DFT results

Task: estimate the HSE06 hybrid DFT result for La<sub>2</sub>AgAs<sub>2</sub>O (C2/m).
Answer: lattice constant a 15.39 Å, unit-cell edge length b 4.386 Å, lattice parameter c 11.04 Å, ρ 6.822 g cm⁻³, mean nearest-neighbor separation 2.480 Å and conventional unit-cell parameter β 133.9 deg

Task: estimate the MACE-MPA-0 (machine-learned potential) result for V<sub>Ga</sub><sup>0</sup> (site 2 of 2) in InGa<sub>4</sub>AlSb<sub>6</sub> (Cm) (36-atom supercell, elemental reference states).
Answer: defect formation energy 1.46 eV

Q: What does AM05 give for Hg<sub>Au</sub> in AuAg<sub>3</sub> (I4/mmm) (site fraction 1/8)?
A: The density of states within about 0.4 eV of the Fermi energy is 0.271 states/eV per atom.

Q: What does HISS+SOC give for the ordered In<sub>0.4</sub>Al<sub>0.6</sub>P<sub>0.6</sub>As<sub>0.4</sub> (010) surface (Cm) (4.0-Å-thick slab)?
A: The calculated band gap E<sub>g</sub> is 2.90 eV.

Q: What does HISS give for the MgSO<sub>4</sub> (110) surface (I4<sub>1</sub>/amd) (9.3-Å-thick slab) (remark: doubtful: it includes the strain energy of another functional's geometry)?
A: The γ<sub>surf</sub> is 0.45 J/m^2.

Q: What does MACE-MPA-0 (machine-learned potential) give for As<sub>O</sub> (site 3 of 3) in Sr<sub>2</sub>SnO<sub>4</sub> (P4<sub>2</sub>/ncm) (site fraction 1/16)?
A: The substitutional energy is 5.47 eV.

Q: What does vdW-DF3-opt2 give for V<sub>Ru</sub><sup>0</sup> in a sheet of RuS (calculated in a cell of 36 atoms)?
A: The density of states within about 0.4 eV of the Fermi energy is 0.333 states/eV per atom.

Q: What does DFT (PBEsol) give for Mn<sub>Rh</sub><sup>0</sup> in TaMnIrRh (I-4m2) (calculated in a cell of 32 atoms)?
A: The density of states within about 0.4 eV of the Fermi energy is 0.887 states/eV per atom, the DOS spin polarization near E<sub>F</sub> is -3.99 %, the total magnetization of the cell is 1.942 Bohr magnetons and the largest local magnetic moment (spin contribution) is 2.760 Bohr magnetons.

Q: What does HISS give for the YCuBC (100) surface (P4/nmm) (5.3-Å-thick slab) (remark: doubtful: it includes the strain energy of another functional's geometry)?
A: The γ<sub>surf</sub> is 2.08 J/m^2.

Q: What does r2SCAN meta-GGA give for La<sub>2</sub>ScFeO<sub>6</sub> (P-1) (remark: not the ground state)?
A: The lattice constant a is 5.621 Å, the unit-cell edge length b is 5.632 Å and the lattice parameter c is 5.663 Å.

Task: estimate the HSE06 hybrid DFT result for La<sub>2</sub>Cu<sub>2</sub>O<sub>5</sub> (C2/m) (remark: doubtful: it includes the strain energy of another functional's geometry).
Answer: formation energy from the elements -2.21 eV/atom

Q: What does HSE06 hybrid DFT give for the CaCuSb (11-20) surface (P6<sub>3</sub>/mmc) (4.4-Å-thick slab) (remark: doubtful: it includes the strain energy of another functional's geometry)?
A: The γ<sub>surf</sub> is 0.80 J/m^2.

Task: estimate the HSE06 hybrid DFT result for W substituting for Mg in Mg3N2 (Ia-3) (1 in 24) (remark: doubtful).
Answer: largest local magnetic moment (spin contribution) 0.861 Bohr magnetons

Task: estimate the MACE-MPA-0 (machine-learned potential) result for AgBS<sub>2</sub> (I-42d).
Answer: Hill shear modulus 20.81 GPa, E<sub>Hill</sub> 57.69 GPa, elastic constant C<sub>11</sub> 136.9 GPa, elastic constant C<sub>12</sub> 81.38 GPa, elastic constant C<sub>13</sub> 69.01 GPa and elastic constant C<sub>33</sub> 84.57 GPa

Task: estimate the HSE06 hybrid DFT result for Si<sub>In</sub> (site 1 of 2) in Cu<sub>2</sub>ZnIn<sub>2</sub>S<sub>5</sub> (P1) (site fraction 1/8).
Answer: substitutional energy 1.59 eV

Task: estimate the DFT (PBEsol) result for Zr<sub>Cu</sub> in delafossite CuInO<sub>2</sub> (R-3m) (site fraction 1/13).
Answer: substitutional energy -1.36 eV

Q: What does r2SCAN meta-GGA give for a (001) film of Ti3In (about 10 Å thick ({10-10} on the underlying hexagonal axes))?
A: The work function φ is 4.10 eV.

Task: estimate the r2SCAN meta-GGA result for N<sub>Se</sub> in Pd<sub>3</sub>Se (Cmcm) (site fraction 1/8).
Answer: density of states within about 0.4 eV of the Fermi energy 0.578 states/eV per atom

Task: estimate the vdW-DF-cx result for Al substituting for Ge (site 2 of 2) in SnGeTe2 (Pm) (1 in 8) (remark: doubtful: it includes the strain energy of another functional's geometry).
Answer: substitutional energy -0.10 eV

Q: What does DFT-LDA give for NpFe<sub>2</sub>Ge<sub>2</sub> (I4/mmm)?
A: The mean atomic volume is 14.9 A^3/atom.

Q: What does r2SCAN+rVV10 give for a sheet of Nb2Mo2S3Se5 (Cm) (1 layer)?
A: The cleavage energy E<sub>cl</sub> is 0.39 J/m^2.

Task: estimate the r2SCAN meta-GGA result for Pt5NiGeSi2 (I-4m2).
Answer: formation energy from the elements -0.60 eV/atom

Task: estimate the MACE-MPA-0+D3(BJ) (machine-learned potential) result for GaAlSe<sub>3</sub> (C2/m).
Answer: lowest ω<sub>opt</sub>(Γ) (< 0 if imaginary) 42.56 1/cm

Q: What does rMS-RPBEl give for a (010) film of PbS2 (about 10 Å thick, with Ge for the outermost Pb) (remark: doubtful: the gap is so narrow that the bands may be crossed or inverted)?
A: The calculated band gap E<sub>g</sub> is 0.12 eV.

Q: What does HSE06 hybrid DFT give for Co4V2Si3Ge (Amm2) (remark: doubtful: the cells may be in different spin or electronic states, so their differences needn't come from the stated change)?
A: The formation energy from the elements is -0.18 eV/atom.

Q: What does DFT (PBEsol) give for Pt substituting for Ni in TiCoNiCu (Pmmm) (1 in 8)?
A: The density of states within about 0.4 eV of the Fermi energy is 0.422 states/eV per atom.

Task: estimate the SevenNet-l3i5 (machine-learned potential) result for Ti<sub>Ga</sub><sup>0</sup> in Ti<sub>3</sub>Ir<sub>2</sub>Ga<sub>3</sub> (P-62m) (24-atom supercell, elemental reference states).
Answer: defect formation energy 0.30 eV

Task: estimate the DFT-LDA result for the Na<sub>4</sub>InBr<sub>5</sub> (110) surface (I4/m) (13.5-Å-thick slab).
Answer: IP 4.83 eV

Q: What does r2SCAN+SOC give for the Ti<sub>2</sub>CAs (11-20) surface (R-3m) (7.9-Å-thick slab) (remark: doubtful: it includes the strain energy of another functional's geometry)?
A: The γ<sub>surf</sub> is 1.90 J/m^2.

Task: estimate the r2SCAN meta-GGA result for a neutral Ti interstitial in RbTi5Se8 (C2/m) (28-atom cell).
Answer: maximum host-atom displacement 0.449 Å

Task: estimate the TM result for VInO3 (R3c).
Answer: calculated band gap E<sub>g</sub> 0.00 eV

Task: estimate the HSE06 hybrid DFT result for Cd<sub>Al</sub> in RuAl<sub>2</sub> (I4/mmm) (site fraction 1/32).
Answer: substitutional energy 2.39 eV